Computed values

SiHCl2 adsorbed on Si-terminated IrSi(011) (axes b < a < c) precovered with 2.5 CH2CHCH2 per nm², 1.57 nm² surface supercell by rev-vdW-DF2 => shortest adsorbate-to-substrate Si–Ir bond distance 2.29 angstrom, shortest adsorbate-to-substrate H–Ir bond distance 1.70 angstrom, max. Cl-Si bond length (adsorbate) 2.11 angstrom, Si–H bond distance in the adsorbate 1.77 angstrom